thermal Ru ALD on a Ru(0001) substrate (precursor: Ru(ethylbenzene)(1,3-butadiene), first co-reactant: O$_{2}$, second co-reactant: NH$_{3}$), doses: 10 Pa for 2 s then 100 Pa for 10 s then 100 Pa for 10 s, with 5 s purges, PhEt: ethylbenzene; a mean-field microkinetic model on optB88-vdW//rev-vdW-DF2 (worse than guessing on published processes) (remark: this model missed its lab check; the precursor already loosens a ligand as it lands; the model has no sink for the precursor's carbon, so any that stays limits growth; self-limited growth, with solid RuO2 favoured; may be a numerical spike); net Ru growth per cycle (200 °C) 1.5 atoms/nm²; net Ru growth per cycle (300 °C) 2.4 atoms/nm²
thermal ALD of RuSi on Ru/Si-terminated CsCl-type RuSi(110) from Ru3(CO)12, then Si3H8, doses: 10 Pa for 2 s then 100 Pa for 10 s, with 5 s purges; a mean-field microkinetic model on rev-vdW-DF2 (worse than guessing on published processes) (remark: this model missed its lab check; growth from the precursor alone may be false; the model has no sink for the precursor's carbon, so any that stays limits growth; unlimited, CVD-like growth from an endless supply of gas, off the film's composition, with solid SiC favoured); net Ru growth per cycle (100 °C) 0.70 atoms/nm²; net Si growth per cycle (100 °C) 1.1 atoms/nm²